{"formula": "Co2GaAs", "case": "slab model of the (001) surface, ca. 9 Å thick, in the ordered crystal's own setting, outermost Co sites occupied by Fe", "xc": "PBE", "work function [eV]": 4.30}
{"formula": "Ti2VN3", "sg": "I4/mmm", "case": "(001) slab, t_film = 12.5 Å", "xc": "r2SCAN", "surface energy σ [J/m^2]": 1.16}
{"formula": "rhombohedral ZnIn2S4", "sg": "R3m", "case": "sheet, 2 layers", "xc": "LDA", "calculated VBM–CBM gap [eV]": 0.00, "lab value": "bulk ZnIn2S4 (R3m): band gap = 2.86 eV (300 K, direct, allowed, optical)"}
{"formula": "trisodium bismuthide", "case": "slab model of the (10-10) surface, slab thickness of about 9 Å", "xc": "LDA", "work function [eV]": 2.84}
{"formula": "InScZnO4", "sg": "R3m", "case": "neutral interstitial F, 28-atom supercell", "xc": "HSE06", "calculated largest eigenvalue gap in the neighborhood of the Fermi level [eV]": 3.236, "calculated gap between the highest occupied and lowest unoccupied levels [eV]": 0.000}
{"formula": "CuZnS2", "sg": "P3m1", "case": "(11-20) slab, t_film = 5.6 Å", "xc": "PBE", "surface energy σ [J/m^2]": 0.44}
{"formula": "L10 PdAu", "sg": "P4/mmm", "xc": "PBE", "remark": "doubtful", "electronic DOS in a window of about ±0.4 eV centered on the Fermi energy [states/eV per atom]": 0.731}
{"formula": "WTiO4", "sg": "Cmmm", "case": "(010) surface, 3.4 Å film", "xc": "optB88-vdW", "calculated VBM–CBM gap [eV]": 0.00}